| crystal | symmetry | system | method | remark | result | measured |
|---|---|---|---|---|---|---|
| LaAuS₂ | Pnnm | - | r²SCAN+D3(BJ) | - | calculated energy gap 1.96 eV | - |
| Mg₃Hf₂ | R-3m | - | r²SCAN | - | D(E) averaged from about 0.2 eV below to about 0.2 eV above EF 0.497 states/eV per atom | - |
| Ca₃Al₂Te₆ | R3 | (0001) plane strained biaxially by -3%, remaining dimensions unchanged | PET-OMAD-S (machine-learned potential) | - | total energy per atom referenced to zero strain 9.940 meV atom⁻¹; average of the two in-plane principal stresses (tension taken as positive) -1.692 GPa | - |
| HgZn3S2Te2 | P3m1 | - | r²SCAN | without LO-TO splitting | ω_max(Γ) 313 cm⁻¹ | - |
| Hf₃In | Pm-3n | - | r²SCAN | - | bulk modulus B 113 GPa | - |
| aluminum niobate | Pnc2 | +2.4% [100] uniaxial strain | GGA-PBEsol | - | calculated energy gap 3.00 eV | - |
| Hf₂PtS₅Se | P3m1 | -1% [1-100] uniaxial strain | HSE06+D3(BJ) | - | minimum optical phonon frequency ω_min at the Γ point (imaginary modes negative) 26.99 cm⁻¹ | - |
| BaMgAu₂Si₂ | P-3m1 | - | r²SCAN | - | ρ_calc 7.816 g/cm3; mean distance to the closest neighbouring atom 2.732 Å; lattice parameter a 4.347 Å; lattice parameter c 7.940 Å; ⟨dNN⟩ (Si site, 7-fold coordination) 2.787 Å | - |
| L12 CrPd₃ | - | - | HSE | doubtful | heat of formation -0.25 eV/atom | - |
| Ca₂AuP | Fm-3m | - | HSE | - | calculated minimum direct band gap 0.638 eV | - |
| Cs2Rb2CdP2 | R-3m | - | PET-MAD-S 1.6 (machine-learned potential) | - | cell volume per atom 43.3 Å³ per atom | - |
| Y₂PtNi | P4/mmm | - | HSE12 | doubtful | average vF 8.000 10⁵ m/s | - |
| VZrPtS₆ | P3m1 | - | HSE06+D3(BJ) | - | heat of formation -1.12 eV/atom | - |
| MnGaAl₂ | I4/mmm | - | LDA | - | minimum optical phonon frequency ω_min at the Γ point (imaginary modes negative) 174.4 cm⁻¹ | - |
| alpha-titanium | - | -2% [0001] uniaxial strain | spline MEAM (force field) | - | total energy per atom referenced to zero strain 2.988 meV atom⁻¹; axial stress under uniaxial loading (tensile positive) -2.643 GPa | - |
| aluminum antimonide | - | - | HLE17 | - | calculated energy gap 1.62 eV | band gap = 1.6 eV (300 K) |